First-principles data

## self-diffusion in pure bulk rhodium
RPBE results
remark: the same calculation in r2SCAN missed its lab check
Q_d, including any defect formation: 3.44 eV

## Co diffusion in bulk fcc Cu
DFT-PBEsol results
remark: the same calculation in r2SCAN missed its lab check
Q_d, including any defect formation: 2.36 eV

## Cl solute diffusion in the bcc Mo lattice
RPBE results
remark: the same calculation in r2SCAN missed its lab check
Q_d, including any defect formation: 2.99 eV

## Ir grain-boundary self-diffusion along the Σ9(114)[1-10] symmetric tilt boundary of fcc Ir
RPBE results
remark: the same calculation in r2SCAN missed its lab check
E_a along [1-10], with any defect formation energy included: 2.08 eV
E_a along [22-1], with any defect formation energy included: 2.88 eV
minimum activation energy over directions, referenced to bulk diffusion: -1.99 eV

## Al self-diffusion along the Σ7 (321)[-111] symmetric tilt grain boundary in fcc Al
RPBE results
remark: the same calculation in r2SCAN missed its lab check
E_a along [-111], with any defect formation energy included: 0.67 eV
E_a along [1-45], with any defect formation energy included: 0.67 eV
minimum activation energy over directions, referenced to bulk diffusion: -0.57 eV

## Al self-diffusion along the coherent interface of Al(111) with Ti-terminated TiN(111), matched at 1:1 surface cells, rotated by 0°, TiN strained by -5.6% and -5.6%
DFT-PBEsol results
remark: the same calculation in r2SCAN missed its lab check; an idealized interface
E_a along [-101], with any defect formation energy included: 1.39 eV
E_a along [1-21], with any defect formation energy included: 1.39 eV

## Ni diffusion along the Σ7 (321)[-111] symmetric tilt grain boundary in bcc W
DFT-PBEsol results
remark: the same calculation in r2SCAN missed its lab check
E_a along [-111], with any defect formation energy included: 0.80 eV
E_a along [1-45], with any defect formation energy included: 4.18 eV
minimum activation energy over directions, referenced to bulk diffusion: -3.97 eV
ΔQ + E_seg for the direction of lowest activation energy, with ΔQ = Q_gb − Q_bulk: -5.33 eV

## selenium grain-boundary diffusion along the CSL Σ5 (310)[001] symmetric tilt boundary in face-centred cubic silver
DFT-PBEsol results
remark: the same calculation in r2SCAN missed its lab check
E_a along [1-30], with any defect formation energy included: 0.92 eV

## Rh self-diffusion along the coincidence interface of Rh(111) with TiN(001), periodic interface cell with 16:11 surface cells, 4.3° between the lattices, TiN strain 2.4% × -0.8%
RPBE results
remark: the same calculation in r2SCAN missed its lab check; an idealized interface
E_a along [-101], with any defect formation energy included: 1.90 eV
E_a along [1-21], with any defect formation energy included: 1.90 eV
minimum activation energy over directions, referenced to bulk diffusion: -1.54 eV

## O diffusion along the coincidence interface of Cu(111) with bcc Ta(110), 14:10 surface cells in registry, relative rotation 10.2°, tantalum strained by 3.1% and -2.7%
DFT-r2SCAN results
remark: this method missed its lab check; an idealized interface
E_a along [-101], with any defect formation energy included: 1.80 eV
E_a along [1-21], with any defect formation energy included: 1.80 eV
minimum activation energy over directions, referenced to bulk diffusion: 1.20 eV
ΔQ + E_seg for the direction of lowest activation energy, with ΔQ = Q_gb − Q_bulk: -3.03 eV

## Ru self-diffusion along the coincidence interface of Ru(0001) with N-terminated WC-type TaN(0001), matched at 16:13 surface cells, rotated by 13.9°, TaN strained by 2.2% and 2.2%
RPBE results
remark: the same calculation in r2SCAN missed its lab check; an idealized interface
E_a along [2-1-10], with any defect formation energy included: 2.20 eV
E_a along [01-10], with any defect formation energy included: 2.20 eV
minimum activation energy over directions, referenced to bulk diffusion: -2.71 eV

## Rh self-diffusion along the coincidence interface of Rh(111) with N-terminated wurtzite AlN(000-1), periodic interface cell with 4:3 surface cells, 30° between the lattices, AlN strain -0.1% × -0.1%
DFT-r2SCAN results
remark: this method missed its lab check; an idealized interface; may depend on the cell's width
E_a along [-101], with any defect formation energy included: 2.07 eV
E_a along [1-21], with any defect formation energy included: 2.07 eV
minimum activation energy over directions, referenced to bulk diffusion: -1.63 eV

## Au self-diffusion along the Σ7 (321)[-111] symmetric tilt grain boundary in fcc Au
DFT-r2SCAN results
remark: this method missed its lab check
E_a along [-111], with any defect formation energy included: 0.53 eV
E_a along [1-45], with any defect formation energy included: 0.70 eV

## O migration along the hcp Ru (10-13)[1-210] symmetric tilt GB
DFT-PBEsol results
remark: the same calculation in r2SCAN missed its lab check
E_a along [1-210], with any defect formation energy included: 0.61 eV
E_a along [30-3-2], with any defect formation energy included: 2.09 eV
minimum activation energy over directions, referenced to bulk diffusion: -0.43 eV
ΔQ + E_seg for the direction of lowest activation energy, with ΔQ = Q_gb − Q_bulk: -1.59 eV

## Mn diffusion along the coincidence interface of Cu(111) with Si-terminated 3C-SiC(111), periodic interface cell with 13:9 surface cells, 13.9° between the lattices, SiC strain -1.4% × -1.4%
DFT-PBEsol results
remark: the same calculation in r2SCAN missed its lab check; an idealized interface
E_a along [-101], with any defect formation energy included: 2.20 eV
E_a along [1-21], with any defect formation energy included: 2.20 eV
minimum activation energy over directions, referenced to bulk diffusion: 0.17 eV
ΔQ + E_seg for the direction of lowest activation energy, with ΔQ = Q_gb − Q_bulk: -0.18 eV

## O diffusion along the coherent interface of Rh(111) with Ru(0001), matched at 1:1 surface cells, rotated by 0°, Ru strained by -0.6% and -0.6%
RPBE results
remark: the same calculation in r2SCAN missed its lab check; an idealized interface
E_a along [-101], with any defect formation energy included: 1.41 eV
E_a along [1-21], with any defect formation energy included: 1.41 eV
minimum activation energy over directions, referenced to bulk diffusion: 0.08 eV
ΔQ + E_seg for the direction of lowest activation energy, with ΔQ = Q_gb − Q_bulk: -0.22 eV

## Ru self-diffusion along the coincidence interface of Ru(0001) with Si-terminated 3C-SiC(111), periodic interface cell with 4:3 surface cells, 30° between the lattices, SiC strain 1.4% × 1.4%
DFT-PBEsol results
remark: the same calculation in r2SCAN missed its lab check; an idealized interface
E_a along [2-1-10], with any defect formation energy included: 3.71 eV
E_a along [01-10], with any defect formation energy included: 3.71 eV
minimum activation energy over directions, referenced to bulk diffusion: -1.85 eV

## Ru self-diffusion along the coincidence interface of Ru(0001) with N-terminated wurtzite AlN(000-1), periodic interface cell with 4:3 surface cells, 30° between the lattices, AlN strain 0.5% × 0.5%
DFT-r2SCAN results
remark: this method missed its lab check; an idealized interface
E_a along [2-1-10], with any defect formation energy included: 2.91 eV
E_a along [01-10], with any defect formation energy included: 2.91 eV
minimum activation energy over directions, referenced to bulk diffusion: -2.36 eV

## Ru self-diffusion along the coincidence interface of Ru(0001) with TiN(001), matched at 16:11 surface cells, rotated by 4.3°, TiN strained by 3.1% and -0.2%
DFT-r2SCAN results
remark: this method missed its lab check; an idealized interface
E_a along [2-1-10], with any defect formation energy included: 2.48 eV
E_a along [01-10], with any defect formation energy included: 2.48 eV
minimum activation energy over directions, referenced to bulk diffusion: -2.79 eV

## Cu self-diffusion along the coincidence interface of Cu(111) with N-terminated wurtzite AlN(000-1), periodic interface cell with 13:9 surface cells, 13.9° between the lattices, AlN strain -2.2% × -2.2%
DFT-r2SCAN results
remark: this method missed its lab check; an idealized interface
E_a along [-101], with any defect formation energy included: 0.53 eV
E_a along [1-21], with any defect formation energy included: 0.53 eV
minimum activation energy over directions, referenced to bulk diffusion: -1.43 eV

## Mo self-diffusion along the coincidence interface of Mo(001) with TiN(001), matched at 8:9 surface cells, rotated by 45°, TiN strained by -0.7% and -0.7%
RPBE results
remark: the same calculation in r2SCAN missed its lab check; an idealized interface
E_a along [010], with any defect formation energy included: 1.94 eV
E_a along [-100], with any defect formation energy included: 1.94 eV
minimum activation energy over directions, referenced to bulk diffusion: -2.01 eV

## Cu self-diffusion along the coincidence interface of Cu(111) with Ti(0001), matched at 4:3 surface cells, rotated by 30°, Ti strained by -0.6% and -0.6%
RPBE results
remark: the same calculation in r2SCAN missed its lab check; an idealized interface; metastable, as the host can rebuild around the defect
E_a along [-101], with any defect formation energy included: 1.18 eV
E_a along [1-21], with any defect formation energy included: 1.18 eV